| Crystal | Symmetry | Functional | Result |
|---|---|---|---|
| tetragonal Ti2Ta2Co | I4/mmm | r²SCAN | maximum spin moment within an atomic sphere 1.35 μB |
| MgNi2WO6 | R3 | r2SCAN+U | maximum spin moment within an atomic sphere 1.67 μB |
| tetragonal MnPt12Sb3 | P4/mmm | r²SCAN | maximum spin moment within an atomic sphere 4.23 μB |
| cubic Cu3NiSe4 | P-43m | r²SCAN | maximum spin moment within an atomic sphere 0.74 μB |
| rhombohedral NbSeS | R3m | r2SCAN+rVV10 | maximum spin moment within an atomic sphere 0.45 μB |
| monoclinic Na2LiRhO4 | P2/m | r²SCAN | maximum spin moment within an atomic sphere 0.85 μB |
| monoclinic Tl2CeSnTe4 | P2/m | r2SCAN+rVV10 | maximum spin moment within an atomic sphere 0.83 μB |
| rhombohedral CoCrO3 | R-3 | r2SCAN+U | maximum spin moment within an atomic sphere 2.36 μB |
| CuSnF6 | C2/c | r2SCAN+U | maximum spin moment within an atomic sphere 0.84 μB |
| trigonal CaSnIrO6 | P-31c | r²SCAN | maximum spin moment within an atomic sphere 1.10 μB |
| RbCrF4 | C2/c | r2SCAN+U | maximum spin moment within an atomic sphere 2.37 μB; splitting between spin-up and spin-down bands averaged over the top 1 eV of filled states 0.003 eV; average spin splitting within 1 eV above the conduction band minimum 0.005 eV; E(best non-AM order) − E(best AM order) 0.1 meV per magnetic atom |
| tetragonal ZrMnSi | P4/nmm | r²SCAN | maximum spin moment within an atomic sphere 3.12 μB |
| tetragonal FePd12Ga3 | P4/mmm | r²SCAN | maximum spin moment within an atomic sphere 3.56 μB |
| V2Pd9In | P4/mmm | r²SCAN | maximum spin moment within an atomic sphere 1.67 μB |
| monoclinic TlMnNpTe3 | P21/m | r2SCAN+rVV10 | maximum spin moment within an atomic sphere 4.23 μB |
| rhombohedral MgMn4O8 | R-3m | r2SCAN+U | maximum spin moment within an atomic sphere 4.16 μB |
| cubic HfFeIrSn | F-43m | r²SCAN | maximum spin moment within an atomic sphere 2.18 μB |
| SrAuF4 | I4/mcm | r²SCAN | maximum spin moment within an atomic sphere 0.59 μB; E(best non-AM order) − E(best AM order) -4.2 meV per magnetic atom |
| cubic CoRuZnSn | F-43m | r²SCAN | maximum spin moment within an atomic sphere 1.21 μB |
| orthorhombic ScFe2Si2 | Pbcm | r²SCAN | maximum spin moment within an atomic sphere 2.20 μB; E(best non-AM order) − E(best AM order) -191 meV per magnetic atom |
| monoclinic CaY5 | Cm | r²SCAN | maximum spin moment within an atomic sphere 0.36 μB |
| Cu2CoO3 | Pmmn | r2SCAN+U | maximum spin moment within an atomic sphere 2.56 μB; E(best non-AM order) − E(best AM order) -99 meV per magnetic atom |
| Nb2Mn3Si | P63/mmc | r²SCAN | maximum spin moment within an atomic sphere 2.11 μB; E(best non-AM order) − E(best AM order) -3.3 meV per magnetic atom |
| cubic EuPd3B | Pm-3m | r²SCAN | maximum spin moment within an atomic sphere 6.71 μB |